Calculated properties

DFT-HSE06 predicts that interstitial Mg in orthorhombic Sb2Se3 (space group Pnma) (with the pure elements as reservoirs) (remark: a lower state may be missing; the guest may have taken a host atom's site; not checked against measurements) has a formation energy (charge 0, Fermi level at VBM) of -0.78 eV. r²SCAN+rVV10 with HSE06 band edges + a hydrogenic model with r²SCAN's band mass gives Sc on Cd's site in wurtzite CdS (space group P63mc) (in the growth that favours it most, with chemical potentials relative to the elements of -3.26 eV for Sc and 0 eV for Cd) (remark: not checked against measurements) a formation energy (charge 0, Fermi level at VBM) of 1.23 eV. r²SCAN with HSE06 band edges predicts that the copper interstitial (Cu(i)) in cubic C (space group Fd-3m) (optimal growth conditions for doping, Cu at 0 eV on a chemical-potential scale where the pure element is 0) (remark: a lower state may be missing; not checked against measurements) has a formation energy (charge -1, Fermi level at VBM) of 21.98 eV. r²SCAN+rVV10 with HSE06 band edges gives the manganese interstitial (Mn(i)) in rhombohedral Bi2Se3 (optimal growth conditions for doping, Mn at -1.26 eV on a chemical-potential scale where the pure element is 0) (remark: a lower state may be missing; not checked against measurements) a formation energy (charge +3, Fermi level at VBM) of -0.46 eV, a formation energy (charge +2, Fermi level at VBM) of -0.69 eV and an energy of defect formation with the Fermi level at the gap centre of 0.12 eV. r²SCAN with HSE06 band edges gives Ir on Sc's site in cubic Sc2O3 (space group Ia-3) (on the 8a site with 6 O neighbours at a mean 2.12 Å, in the growth that favours it most, with chemical potentials relative to the elements of 0 eV for Ir and -7.52 eV for Sc) (remark: not checked against measurements) a formation energy (charge +3, Fermi level at VBM) of -4.06 eV, a formation energy (charge +2, Fermi level at VBM) of -3.17 eV, a formation energy (charge +1, Fermi level at VBM) of -1.49 eV, a formation energy (charge 0, Fermi level at VBM) of 0.88 eV, a formation energy (charge -1, Fermi level at VBM) of 5.62 eV and a formation energy (charge -2, Fermi level at VBM) of 10.35 eV. r²SCAN with HSE06 band edges predicts that Rh on Ce's site in ceria (CeO2) (space group Fm-3m) (in the growth that favours it most, with chemical potentials relative to the elements of -0.41 eV for Rh and -8.7 eV for Ce) (remark: not checked against measurements) has a formation energy (charge 0, Fermi level at VBM) of 3.02 eV, a formation energy (charge -1, Fermi level at VBM) of 5.05 eV, a formation energy (charge -2, Fermi level at VBM) of 7.58 eV, a formation energy (charge -3, Fermi level at VBM) of 10.05 eV and an energy of defect formation with the Fermi level at the gap centre of 3.02 eV. DFT-HSE06 gives a calcium atom occupying a molybdenum lattice site (Ca(Mo)) in 2H-MoTe2 (space group P63/mmc) (Δμ_i = 0 for all elements, relative to the elemental phases) (remark: a lower state may be missing; a hybrid suits this metal reservoir poorly; not checked against measurements) a formation energy (charge -3, Fermi level at VBM) of 3.41 eV. r²SCAN+rVV10 with HSE06 band edges + a hydrogenic model with r²SCAN's band mass gives K on Ge's site in Ge4SeS3 (space group P-1) (an ordered alloy, on the 2i site with 3 S neighbours at a mean 2.44 Å, with chemical potentials relative to the elements of 0 eV for K and 0 eV for Ge) (remark: not checked against measurements) a formation energy (charge 0, Fermi level at VBM) of -1.30 eV.